{"formula": "K2CuBAs2", "sg": "Cmcm, #63", "xc": "r²SCAN", "D_calc [g/cm^3]": 2.80, "cohesive energy (E_coh) [eV/atom]": 3.15}